Computed values

Q: What does MACE-MPA-0 (machine-learned potential) give for the lithium palladium phosphide LiPdP (F$\bar{4}$3m)?
A: The longitudinal speed of sound in a polycrystal is 4.750 km/s, the transverse speed of sound in a polycrystal is 2.229 km/s and the elastic Debye temperature is 299.9 K.